First-principles data

H₃PO₄-promoted cleavage of the Si–F bond by H2O in aqueous Si(OSiH₃)₃–F (a model cluster for fluorinated SiO₂), 3 further explicit waters, etchant at 1 mol/L, associative path
functional: ωB97M-V/SMD//B3LYP-D4
remark: this method missed its lab check
electronic energy of the second intermediate (adduct) relative to the isolated reactants: -7.4 kJ mol⁻¹

cleavage of the Si–N bond of the silicon nitride cluster model Si(NHSiH₃)(NH₂)₂-NH₂ by H₃PO₄ in aqueous solution, 3 further explicit waters, etchant at 1 mol/L, associative path
functional: ωB97M-V/SMD//B3LYP-D4
remark: this method missed its lab check
electronic energy of the second intermediate (adduct) relative to the isolated reactants: -103.9 kJ mol⁻¹
E_el(TS2, 2 H transfers) − E_el(separated reactants): -96.2 kJ mol⁻¹